Calculated properties

Ca on Y's site next to interstitial H in cubic Y2O3 in Ia-3 (charge -1, spin 1/2, on the Y site with 6 O at a mean 2.28 Å, about C1 symmetry, nucleus: Y with 6 O at 2.24 to 2.33 Å and 1 H at 2.32 Å, 2.32 Å from the atom with the most spin) was studied in r2SCAN on HSE06 geometries (remark: this charge is never the stable one; the isotropic part lacks core polarization), where its isotropic ⁸⁹Y hyperfine coupling a equals 9.30 MHz and its axial ⁸⁹Y hyperfine coupling b (A∥ = a + 2b) equals -0.32 MHz.